{"compound": "ordered Sn0.25Ge0.75Se2", "space_group": "C2", "method": "PBEsol+D3(BJ)", "remark": "doubtful: it includes the strain energy of another functional's geometry", "formation energy from the elements [eV/atom]": -0.2}
{"compound": "Au5Sn", "space_group": "C2", "method": "AM05", "remark": "doubtful: it includes the strain energy of another functional's geometry", "formation energy from the elements [eV/atom]": -0.1, "experimental value": "Au5Sn (ζ′, hcp, R32): formation enthalpy -0.0601 eV/atom"}